DFT results

ordered NbSe0.5S0.5 [Pmm2, no. 25] | DFT (LDA) (remark: doubtful: it includes the strain energy of another functional's geometry) | mixing enthalpy with respect to P-6m2 NbS and P-6m2 NbSe: -8.735 meV/atom